First-principles data

RPBE on rescaled r2SCAN geometries run on Rh (Fm-3m), cleavage through a sheet of Li on Rh sites in the (111) plane, 4.0 Li per nm² or 1 per 4 primitive cells of the plane, neutral cell, cut between atomic planes 2.19 Å apart (remark: the same calculation in r2SCAN missed its lab check; may be of another magnetic state) finished: change in relaxed cleavage energy per lithium atom (energy of segregation from the crystal to the cleaved surface, negative means embrittlement) = -0.31 eV, relative change in relaxed work of separation with respect to the pure crystal = -5.3 %